Relaxed structures from a DFT study of these cases:
- an O vacancy with added N near the interface of monoclinic HfO2(001) on amorphous SiO2
- an O vacancy near the interface of monoclinic HfO2(001) on amorphous SiO2

They can include metastable forms and reference structures, such as a clean host or a free molecule. Learned potentials proposed many of the starting structures, and made any amorphous part.

A periodic cell (Hf50NO177Si39, charge +2, net moment 1 μB), relaxed in r2SCAN:
267
Lattice="11.4649 0 0 0.1224 11.5557 0 0 0 26.6217" pbc="T T T"
O 0.538 4.067 0.04
O 10.486 1.828 0.092
O 2.887 8.628 0.09
O 7.939 8.834 0.11
O 3.441 11.303 0.09
O 1.177 6.724 0.196
O 6.131 4.143 0.292
O 2.784 2.275 0.517
O 9.653 5.282 0.537
O 0.595 9.298 0.507
O 7.45 0.234 0.63
Hf 5.676 11.387 0.656
O 5.466 6.978 0.769
Hf 3.55 6.761 0.928
Hf 9.999 9.006 0.956
Hf 0.779 2.221 1.2
Hf 7.748 4.483 1.21
Hf 9.127 0.776 1.383
Hf 4.713 3.174 1.368
Hf 2.404 10.084 1.539
Hf 0.136 5.572 1.561
O 3.592 4.879 1.748
Hf 6.827 7.984 1.661
O 1.182 0.295 1.777
O 8.296 2.678 1.797
O 5.836 9.71 1.881
O 10.637 7.346 2.003
O 5.471 1.441 2.369
O 10.133 10.682 2.404
O 0.915 3.761 2.535
O 7.756 6.152 2.455
O 3.287 8.341 2.572
O 10.811 1.742 2.731
O 8.615 8.662 2.719
O 6.296 4.02 2.81
O 1.668 6.267 2.824
O 3.849 10.957 2.786
O 10.339 5.108 3.239
O 8.15 0.552 3.29
O 3.547 2.84 3.251
O 1.251 9.723 3.293
O 5.904 7.573 3.505
Hf 0.329 11.541 3.636
Hf 7.135 2.28 3.655
Hf 2.613 4.603 3.674
Hf 9.497 6.956 3.686
Hf 4.831 9.331 3.731
Hf 3.971 1.036 4.019
Hf 10.854 3.336 4.129
Hf 6.328 5.675 4.139
Hf 1.772 7.915 4.119
Hf 8.669 10.291 4.079
O 1.932 0.782 4.41
O 6.652 10.034 4.445
O 8.847 3.04 4.495
O 4.324 5.391 4.456
O 11.225 7.548 4.572
O 5.864 1.292 5.041
O 1.301 3.606 5.103
O 8.222 5.907 5.114
O 10.55 10.521 5.058
O 3.648 8.22 5.165
O 11.135 1.448 5.329
O 6.584 3.758 5.377
O 2.057 6.044 5.41
O 8.938 8.365 5.373
O 4.359 10.691 5.357
O 8.28 11.271 5.94
O 3.596 1.992 5.95
O 10.493 4.357 5.976
O 1.373 8.914 5.976
O 5.968 6.551 6.063
Hf 1.584 1.71 6.264
Hf 8.47 4.047 6.318
Hf 3.946 6.331 6.326
Hf 10.846 8.605 6.324
Hf 6.279 10.952 6.268
Hf 9.902 0.407 6.69
Hf 5.329 2.723 6.698
Hf 3.114 9.63 6.742
Hf 0.759 5.04 6.752
Hf 7.709 7.326 6.764
O 2.092 11.387 7.026
O 8.954 2.223 7.118
O 4.329 4.488 7.122
O 6.689 9.094 7.084
O 11.314 6.837 7.245
O 6.212 1.026 7.667
O 1.649 3.344 7.721
O 10.888 10.261 7.664
O 8.582 5.651 7.778
O 4.016 7.913 7.77
O 0.093 1.285 7.94
O 4.773 10.507 7.935
O 7.009 3.627 7.982
O 2.444 5.908 8.014
O 9.355 8.188 8.032
O 8.854 0.097 8.533
O 4.338 2.426 8.612
O 2.082 9.287 8.64
O 11.193 4.73 8.671
O 6.664 7.033 8.714
Hf 7.9 1.87 8.879
Hf 3.313 4.146 8.934
Hf 5.688 8.8 8.901
Hf 1.073 11.085 8.859
Hf 10.239 6.521 9.061
Hf 4.703 0.558 9.276
Hf 0.127 2.871 9.348
Hf 2.502 7.422 9.345
Hf 9.405 9.836 9.324
Hf 7.095 5.189 9.411
O 2.685 0.331 9.593
O 7.412 9.595 9.659
O 5.061 4.912 9.832
O 9.611 2.462 9.858
O 0.546 7.256 9.934
O 11.271 10.097 10.249
O 6.584 0.837 10.268
O 2.025 3.059 10.317
O 8.949 5.383 10.394
O 0.419 0.977 10.523
O 7.296 3.291 10.533
O 4.302 7.74 10.458
O 5.18 10.193 10.493
O 2.759 5.526 10.591
O 9.622 7.932 10.751
O 8.99 10.953 11.133
O 4.294 1.421 11.182
O 11.245 3.799 11.28
Hf 2.264 1.214 11.461
O 6.671 6.06 11.544
O 2.187 9.435 11.477
Hf 7.096 10.514 11.535
Hf 9.192 3.651 11.583
Hf 4.68 5.836 11.633
Hf 6.124 2.186 11.805
Hf 11.447 8.322 11.755
Hf 10.618 0.022 11.861
N 2.646 10.65 11.871
Hf 1.557 4.506 11.999
Hf 4.204 9.293 12.007
O 7.251 8.716 12.258
Hf 8.319 7.051 12.365
O 1.568 7.201 12.449
O 4.939 3.825 12.463
O 9.648 1.66 12.831
O 10.937 9.897 12.775
O 7.215 0.675 12.887
O 2.515 2.834 12.862
O 7.604 3.076 13.038
O 0.805 0.662 13.128
O 9.349 4.988 13.064
O 4.135 7.586 13.1
O 5.409 10.604 13.069
O 3.158 5.389 13.206
O 10.444 7.152 13.168
Si 3.964 3.081 13.573
O 0.51 4.998 13.565
Si 2.691 6.913 13.573
O 4.786 1.617 13.667
Si 8.249 1.718 13.672
Si 10.565 5.663 13.923
Si 5.051 0.088 14.304
O 8.057 7.013 14.328
O 1.603 9.89 14.274
Si 0.849 11.352 14.502
O 2.257 7.435 15.04
O 3.896 11.061 15.045
O 3.86 3.586 15.051
O 10.794 11.128 15.059
O 8.19 1.697 15.287
O 6.164 0.225 15.43
O 10.413 5.414 15.509
Si 1.585 8.837 15.531
O 8.941 9.207 15.483
O 1.542 0.472 15.742
Si 8.232 7.748 15.75
O 11.492 8.712 15.911
Si 10.326 9.857 15.988
Si 6.889 1.404 16.273
Si 2.909 11.149 16.33
O 5.968 2.744 16.394
O 6.778 7.901 16.402
Si 4.592 3.617 16.493
O 2.436 9.623 16.679
O 4.798 5.187 16.771
O 9.084 6.991 16.925
Si 10.282 5.914 17.054
O 3.52 2.991 17.508
O 0.2 6.613 17.517
O 10.192 10.377 17.488
O 3.476 0.346 17.559
O 4.59 7.742 17.645
O 7.196 0.823 17.738
Si 6.099 8.348 17.789
Si 4.224 6.181 17.929
O 6.336 9.936 17.86
O 2.644 6.015 18.097
O 10.019 4.764 18.2
Si 3.101 1.708 18.385
O 1.525 1.678 18.689
Si 1.23 6.414 18.747
Si 7.029 11.103 18.744
Si 10.06 10.616 19.074
O 6.677 7.719 19.18
O 4.998 5.691 19.256
O 10.74 0.404 19.443
O 8.466 10.712 19.393
O 1.372 7.773 19.589
O 4.007 1.763 19.698
Si 10.724 4.429 19.665
O 0.663 5.239 19.696
Si 0.39 1.495 19.842
O 11.043 2.877 19.924
O 10.762 9.4 19.884
O 5.927 11.377 19.885
Si 6.168 6.457 20.061
O 7.408 5.477 20.327
O 1.816 10.182 20.447
Si 0.746 8.954 20.473
Si 4.824 0.804 20.706
O 9.817 4.881 20.928
O 1.171 1.05 21.213
O 5.866 1.712 21.523
O 5.489 6.838 21.494
O 3.666 0.037 21.575
Si 8.351 5.02 21.56
Si 2.184 11.283 21.596
O 5.243 4.196 21.967
O 0.567 8.497 22.024
O 7.772 3.597 22.146
Si 6.27 3.008 22.372
Si 5.045 5.697 22.556
O 8.315 6.177 22.721
O 1.696 10.636 23.027
O 3.549 5.816 23.091
Si 0.75 9.335 23.394
O 6.071 2.488 23.907
O 5.999 5.806 23.862
Si 7.391 6.577 24.007
O 10.772 9.781 23.956
O 10.131 0.68 24.318
O 1.702 4.684 24.348
O 7.116 8.142 24.265
O 11.241 2.969 24.4
Si 3.219 5.162 24.542
O 8.275 10.402 24.498
O 3.535 1.409 24.581
O 1.348 8.403 24.58
O 10.695 5.48 24.754
Si 9.807 10.747 24.792
Si 4.81 2.419 24.89
O 4.122 3.869 24.942
Si 0.33 4.345 25.047
Si 11.09 1.597 25.189
O 8.125 5.999 25.347
Si 7.273 9.396 25.285
O 1.124 1.063 25.679
O 3.458 6.21 25.697
O 5.937 10.178 25.711
Si 9.679 6.192 25.779
Si 2.762 1.076 25.967
O 10.135 7.703 26.008
Si 1.388 8.207 26.175
O 5.215 1.806 26.366
O 9.972 10.756 26.419

A periodic cell (Hf50NO177Si39, charge +1), relaxed in r2SCAN:
267
Lattice="11.4649 0 0 0.1224 11.5557 0 0 0 26.6217" pbc="T T T"
O 10.494 1.873 0.129
O 0.536 4.112 0.075
O 2.903 8.668 0.101
O 7.947 8.861 0.115
O 3.454 11.345 0.112
O 1.195 6.765 0.21
O 6.159 4.18 0.315
O 2.787 2.325 0.537
O 9.639 5.336 0.53
O 0.607 9.342 0.517
O 7.464 0.279 0.638
Hf 5.694 11.425 0.679
O 5.483 7.028 0.775
Hf 3.57 6.803 0.945
Hf 10.013 9.045 0.977
Hf 0.788 2.265 1.24
Hf 7.768 4.522 1.25
Hf 9.136 0.814 1.416
Hf 4.736 3.216 1.398
Hf 0.15 5.618 1.589
Hf 2.424 10.121 1.564
Hf 6.842 8.024 1.686
O 1.214 0.347 1.807
O 8.319 2.718 1.823
O 3.622 4.926 1.771
O 5.857 9.755 1.897
O 10.658 7.39 2.017
O 5.488 1.48 2.383
O 10.152 10.722 2.424
O 7.766 6.198 2.478
O 0.935 3.804 2.567
O 3.309 8.382 2.582
O 8.635 8.703 2.732
O 10.836 1.779 2.769
O 6.31 4.059 2.837
O 1.685 6.303 2.845
O 3.867 10.998 2.809
O 10.348 5.148 3.24
O 8.163 0.594 3.301
O 3.562 2.883 3.269
O 1.26 9.76 3.285
O 5.916 7.62 3.517
Hf 0.243 0.033 3.672
Hf 7.166 2.33 3.688
Hf 2.643 4.654 3.716
Hf 9.524 7.004 3.716
Hf 4.856 9.382 3.759
Hf 3.998 1.083 4.05
Hf 1.796 7.963 4.139
Hf 8.702 10.337 4.104
Hf 10.896 3.39 4.168
Hf 6.34 5.727 4.176
O 1.968 0.796 4.463
O 8.882 3.084 4.512
O 4.344 5.436 4.494
O 6.682 10.079 4.457
O 11.251 7.584 4.598
O 5.89 1.352 5.05
O 1.345 3.661 5.136
O 8.245 5.97 5.128
O 10.582 10.58 5.079
O 3.668 8.277 5.175
O 11.185 1.502 5.37
O 6.621 3.816 5.395
O 8.978 8.434 5.387
O 4.4 10.746 5.381
O 2.09 6.114 5.451
O 1.391 9.03 5.932
O 8.316 11.345 5.936
O 3.633 2.055 5.969
O 10.532 4.445 5.965
O 5.987 6.624 6.077
Hf 1.628 1.747 6.327
Hf 8.516 4.102 6.332
Hf 6.317 11.017 6.281
Hf 3.959 6.4 6.394
Hf 10.885 8.661 6.363
Hf 9.953 0.439 6.727
Hf 5.35 2.806 6.728
Hf 0.81 5.084 6.808
Hf 7.732 7.404 6.783
Hf 3.125 9.682 6.761
O 9.027 2.281 7.123
O 4.362 4.554 7.15
O 6.737 9.186 7.103
O 2.197 11.475 7.136
O 11.386 6.907 7.282
O 6.25 1.098 7.663
O 10.929 10.31 7.696
O 1.708 3.376 7.756
O 8.615 5.71 7.776
O 4.042 8.011 7.778
O 0.132 1.311 7.994
O 7.065 3.684 7.98
O 9.386 8.237 8.044
O 4.811 10.598 7.99
O 2.482 5.956 8.097
O 8.846 0.12 8.527
O 1.994 9.279 8.533
O 11.176 4.721 8.623
O 4.396 2.51 8.665
O 6.712 7.121 8.679
Hf 7.981 1.935 8.876
Hf 5.707 8.884 8.935
Hf 3.364 4.258 9.017
Hf 1.133 11.105 8.979
Hf 10.283 6.546 9.07
Hf 4.87 0.653 9.3
Hf 0.202 2.89 9.373
Hf 7.163 5.285 9.384
Hf 9.412 9.876 9.374
Hf 2.494 7.581 9.486
O 2.783 0.58 9.678
O 5.143 5.071 9.788
O 7.422 9.573 9.762
O 9.651 2.486 9.885
O 0.582 7.008 10.023
O 6.661 0.972 10.234
O 11.261 10.162 10.255
O 2.049 3.211 10.363
O 9.003 5.429 10.421
O 4.453 7.885 10.391
O 7.35 3.412 10.518
O 0.456 1.136 10.643
O 5.217 10.355 10.574
N 2.564 10.98 10.61
O 2.914 5.638 10.722
O 9.764 7.941 10.718
O 11.217 3.954 11.224
O 2.094 8.732 11.247
O 9.003 11.012 11.161
O 4.382 1.574 11.29
Hf 4.81 6.14 11.536
O 6.781 6.239 11.467
Hf 9.209 3.674 11.581
Hf 2.356 1.302 11.674
Hf 6.164 2.344 11.747
Hf 7.108 10.446 11.659
Hf 0.139 8.235 11.779
Hf 3.788 9.691 11.857
Hf 10.795 11.537 11.872
Hf 1.416 4.701 11.954
O 5.03 4.027 12.381
Hf 8.503 7.045 12.362
O 7.775 8.819 12.406
O 1.51 6.778 12.663
O 7.081 0.715 12.787
O 11.038 9.83 12.767
O 9.626 1.587 12.853
O 2.532 3.142 12.85
O 3.985 7.747 12.933
O 0.894 0.559 13.14
O 7.616 3.073 13.057
O 9.358 4.921 13.123
O 10.545 7.022 13.17
O 5.576 10.094 13.179
O 3.596 11.473 13.157
Si 3.838 3.861 13.475
Si 8.185 1.643 13.602
O 3.436 5.436 13.576
Si 2.771 6.942 13.645
O 0.467 4.71 13.683
Si 10.598 5.546 13.982
Si 4.81 11.071 14.224
O 8.139 6.95 14.333
O 1.715 9.684 14.262
Si 1.055 11.206 14.483
O 4.264 3.138 14.796
O 5.55 0.674 14.97
O 2.338 7.33 15.145
O 11.02 11.039 15.123
O 8.013 1.451 15.193
O 8.93 9.239 15.46
O 4.195 10.268 15.491
O 1.915 0.258 15.636
O 10.406 5.398 15.575
Si 1.537 8.673 15.561
Si 8.24 7.757 15.707
O 11.415 8.514 15.745
Si 10.378 9.769 15.937
Si 6.622 1.273 16.055
O 6.755 7.907 16.302
Si 4.558 3.37 16.377
Si 3.012 10.79 16.473
O 6.014 2.69 16.581
O 4.494 4.962 16.604
O 2.17 9.441 16.845
O 9.062 7.038 16.937
Si 10.236 5.938 17.091
O 3.384 2.656 17.207
O 6.936 0.407 17.361
O 4.536 7.482 17.521
O 10.314 10.21 17.469
O 0.155 6.62 17.588
O 3.434 0.051 17.738
Si 6.015 8.136 17.704
Si 4.124 5.948 17.845
O 6.051 9.701 17.998
O 9.94 4.786 18.229
O 2.569 5.884 18.186
Si 3.017 1.527 18.301
O 1.438 1.531 18.609
Si 6.881 10.933 18.612
Si 1.171 6.36 18.816
O 6.663 7.428 19.018
Si 9.996 10.509 19.013
O 5.01 5.398 19.081
O 8.373 10.593 19.181
O 10.614 0.328 19.418
O 3.943 1.8 19.588
Si 10.655 4.373 19.661
O 0.588 5.181 19.745
O 1.327 7.707 19.669
Si 0.297 1.41 19.766
O 10.973 2.807 19.812
O 5.915 11.453 19.787
Si 6.115 6.217 19.933
O 10.671 9.333 19.914
O 7.355 5.281 20.308
O 1.731 10.147 20.416
Si 0.67 8.914 20.495
Si 4.768 0.836 20.601
O 9.775 4.77 20.958
O 1.085 1.015 21.149
O 5.382 6.706 21.308
O 3.606 0.043 21.448
O 5.782 1.716 21.481
Si 2.129 11.269 21.532
Si 8.306 4.942 21.569
O 5.196 4.157 22.014
O 0.514 8.502 22.06
O 7.732 3.545 22.21
Si 6.222 2.962 22.385
Si 5.006 5.689 22.512
O 8.278 6.178 22.646
O 1.695 10.644 22.988
O 3.529 5.837 23.091
Si 0.743 9.363 23.408
O 5.981 5.906 23.786
O 6.046 2.412 23.905
Si 7.398 6.626 23.952
O 10.781 9.836 23.982
O 7.148 8.194 24.237
O 10.13 0.731 24.35
O 11.241 3.012 24.437
O 1.729 4.684 24.392
O 8.283 10.449 24.517
O 3.511 1.45 24.608
Si 3.239 5.19 24.558
O 1.359 8.446 24.594
O 10.73 5.534 24.767
Si 9.811 10.796 24.821
Si 4.802 2.432 24.91
O 4.174 3.91 24.929
Si 0.343 4.384 25.081
Si 11.091 1.641 25.228
O 8.151 6.04 25.272
Si 7.284 9.43 25.294
O 1.121 1.092 25.707
O 3.48 6.241 25.708
O 5.948 10.21 25.724
Si 9.684 6.24 25.771
Si 2.757 1.115 26.003
O 10.142 7.749 26.016
Si 1.403 8.249 26.192
O 5.214 1.845 26.387
O 9.981 10.798 26.443

A periodic cell (Hf50NO177Si39, charge +4, net moment 1 μB), relaxed in r2SCAN:
267
Lattice="11.4649 0 0 0.1224 11.5557 0 0 0 26.6217" pbc="T T T"
O 10.482 1.849 0.12
O 0.529 4.117 0.05
O 1.281 6.758 0.138
O 2.942 8.678 0.12
O 7.936 8.82 0.097
O 3.445 11.355 0.105
O 6.146 4.176 0.324
O 9.637 5.309 0.521
O 0.623 9.303 0.509
O 7.458 0.246 0.642
O 2.784 2.324 0.554
Hf 5.688 11.402 0.654
O 5.36 7.019 0.77
Hf 9.998 9.023 0.959
Hf 3.468 6.831 1.127
Hf 0.776 2.246 1.218
Hf 7.764 4.491 1.242
Hf 9.128 0.791 1.404
Hf 4.73 3.196 1.404
Hf 0.103 5.574 1.583
Hf 6.795 7.986 1.636
Hf 2.419 10.142 1.563
O 1.194 0.332 1.802
O 8.302 2.687 1.827
O 3.617 4.905 1.786
O 5.836 9.726 1.891
O 10.676 7.368 2.013
O 5.474 1.465 2.402
O 10.141 10.696 2.423
O 0.909 3.803 2.55
O 7.742 6.181 2.451
O 3.29 8.372 2.607
O 8.606 8.674 2.706
O 10.825 1.765 2.759
O 6.302 4.037 2.844
O 1.711 6.313 2.779
O 3.855 10.979 2.821
O 10.326 5.127 3.218
O 8.154 0.57 3.306
O 3.542 2.865 3.286
O 1.251 9.751 3.291
O 5.888 7.588 3.498
Hf 0.213 0.014 3.665
Hf 7.14 2.295 3.681
Hf 2.62 4.624 3.702
Hf 9.49 6.989 3.69
Hf 4.855 9.365 3.762
Hf 3.979 1.063 4.056
Hf 1.76 7.957 4.148
Hf 8.676 10.309 4.083
Hf 10.861 3.359 4.156
Hf 6.316 5.7 4.163
O 1.942 0.786 4.462
O 8.853 3.07 4.515
O 4.316 5.418 4.496
O 6.659 10.06 4.46
O 11.224 7.563 4.592
O 5.868 1.324 5.07
O 1.31 3.641 5.119
O 8.217 5.945 5.116
O 10.55 10.556 5.077
O 3.643 8.256 5.188
O 11.143 1.484 5.36
O 6.582 3.784 5.413
O 2.054 6.095 5.424
O 8.942 8.404 5.369
O 4.374 10.726 5.389
O 8.284 11.311 5.942
O 3.609 2.033 5.995
O 10.5 4.418 5.97
O 1.362 9.013 5.953
O 5.958 6.59 6.085
Hf 1.598 1.754 6.297
Hf 8.481 4.075 6.329
Hf 10.842 8.658 6.34
Hf 6.29 11.002 6.284
Hf 3.934 6.376 6.374
Hf 9.898 0.433 6.71
Hf 5.333 2.77 6.743
Hf 0.769 5.094 6.775
Hf 7.707 7.374 6.765
Hf 3.104 9.672 6.757
O 8.958 2.252 7.135
O 6.693 9.146 7.094
O 2.175 11.481 7.144
O 4.316 4.511 7.157
O 11.345 6.908 7.276
O 6.178 1.064 7.694
O 1.652 3.393 7.734
O 10.894 10.307 7.695
O 8.592 5.689 7.781
O 4.008 7.986 7.802
O 0.1 1.312 7.97
O 7.018 3.655 8.002
O 9.347 8.237 8.029
O 4.769 10.554 7.984
O 2.448 5.975 8.072
O 8.823 0.114 8.544
O 11.152 4.751 8.634
O 2.008 9.325 8.581
O 6.702 7.091 8.705
O 4.321 2.454 8.795
Hf 7.887 1.885 8.887
Hf 5.708 8.842 8.917
Hf 1.075 11.139 8.917
Hf 3.313 4.239 8.979
Hf 10.25 6.567 9.062
Hf 4.673 0.54 9.32
Hf 0.093 2.918 9.317
Hf 7.15 5.248 9.387
Hf 2.497 7.576 9.442
Hf 9.395 9.857 9.364
O 7.392 9.623 9.717
O 5.117 5.036 9.768
O 2.658 0.295 9.872
O 9.582 2.514 9.853
O 0.584 7.075 10.005
O 6.505 0.933 10.279
O 1.974 3.179 10.313
O 11.268 10.149 10.275
O 8.985 5.423 10.432
O 4.426 7.82 10.449
O 0.329 1.061 10.587
O 7.3 3.357 10.556
O 5.148 10.248 10.562
O 2.873 5.598 10.674
O 9.738 7.967 10.699
O 11.194 3.892 11.238
O 2.133 8.996 11.245
O 8.948 11.001 11.162
O 4.302 1.194 11.528
Hf 4.795 5.999 11.526
O 6.753 6.131 11.506
Hf 2.087 1.425 11.555
Hf 9.179 3.666 11.595
Hf 7.06 10.459 11.63
Hf 0.132 8.287 11.749
Hf 6.161 2.297 11.811
Hf 1.373 4.738 11.927
Hf 3.928 9.389 11.927
Hf 10.709 11.498 11.911
O 4.892 3.872 12.316
O 7.6 8.763 12.3
N 3.584 0.158 12.392
Hf 8.477 7.037 12.353
O 1.556 6.858 12.577
O 9.598 1.595 12.847
O 2.427 3.099 12.823
O 10.941 9.803 12.79
O 7.07 0.686 12.883
O 4.048 7.617 13
O 0.922 0.506 13.087
O 7.573 3.045 13.072
O 9.35 4.904 13.136
O 10.541 7.016 13.084
O 5.501 10.096 13.265
Si 3.747 3.762 13.491
O 3.346 5.347 13.521
O 3.872 0.535 13.681
Si 8.193 1.643 13.673
O 0.485 4.801 13.662
Si 2.748 6.877 13.661
Si 10.582 5.583 13.978
O 1.753 9.706 14.231
O 8.177 7.003 14.312
Si 5.052 11.033 14.505
Si 1.06 11.214 14.49
O 4.288 3.13 14.809
O 2.3 7.316 15.128
O 11.01 11.071 15.075
O 5.895 0.423 15.33
O 8.156 1.542 15.272
O 8.912 9.292 15.432
Si 1.518 8.68 15.54
O 10.423 5.456 15.564
O 4.173 10.228 15.572
O 1.899 0.256 15.651
Si 8.254 7.798 15.709
O 11.392 8.549 15.666
Si 10.364 9.806 15.919
Si 6.848 1.341 16.268
O 6.765 7.913 16.293
Si 4.635 3.409 16.393
Si 2.973 10.79 16.526
O 6.11 2.757 16.559
O 4.552 5.007 16.576
O 2.116 9.438 16.84
O 9.096 7.096 16.924
Si 10.268 5.993 17.094
O 3.496 2.66 17.231
O 10.316 10.246 17.445
O 4.564 7.574 17.497
O 0.191 6.683 17.57
O 7.183 0.63 17.651
Si 6.046 8.24 17.698
O 3.412 0.051 17.769
Si 4.169 6.023 17.806
O 6.217 9.827 17.882
O 2.607 5.915 18.11
O 9.973 4.832 18.213
Si 3.078 1.553 18.334
O 1.503 1.626 18.627
Si 7.004 10.973 18.718
Si 1.226 6.389 18.785
Si 10.078 10.52 19.019
O 5.049 5.49 19.052
O 6.635 7.575 19.061
O 8.469 10.555 19.287
O 10.701 0.346 19.386
O 4.038 1.771 19.599
Si 10.688 4.41 19.648
O 0.627 5.213 19.711
O 1.441 7.72 19.651
Si 0.344 1.458 19.764
O 10.993 2.841 19.811
Si 6.12 6.318 19.938
O 10.788 9.333 19.864
O 5.963 11.37 19.879
O 7.372 5.394 20.302
O 1.818 10.172 20.423
Si 0.773 8.925 20.471
Si 4.827 0.813 20.646
O 9.794 4.817 20.934
O 1.128 1.05 21.146
O 5.359 6.738 21.326
O 3.645 0.075 21.508
O 5.837 1.72 21.508
Si 8.325 4.997 21.543
Si 2.167 11.306 21.541
O 5.157 4.168 22.01
O 0.582 8.509 22.035
O 7.724 3.61 22.18
Si 6.23 3.003 22.373
Si 5.005 5.701 22.51
O 8.305 6.204 22.658
O 1.687 10.691 22.993
O 3.539 5.871 23.15
Si 0.772 9.381 23.374
O 5.987 5.886 23.787
O 6.049 2.5 23.919
Si 7.397 6.621 23.941
O 10.797 9.78 23.986
O 7.121 8.183 24.227
O 10.146 0.683 24.337
O 1.685 4.634 24.342
O 11.189 2.986 24.425
Si 3.176 5.14 24.536
O 8.29 10.424 24.514
O 3.514 1.508 24.611
O 1.429 8.476 24.561
O 10.71 5.522 24.747
Si 9.824 10.751 24.802
Si 4.819 2.468 24.925
O 4.159 3.955 25.02
Si 0.295 4.353 25.052
Si 11.078 1.612 25.214
O 8.129 6.046 25.288
Si 7.278 9.412 25.271
O 1.123 1.118 25.718
O 5.945 10.192 25.72
O 3.245 6.22 25.774
Si 9.667 6.218 25.758
Si 2.762 1.135 25.996
O 10.169 7.709 26.031
Si 1.465 8.294 26.144
O 5.219 1.843 26.394
O 9.986 10.76 26.436
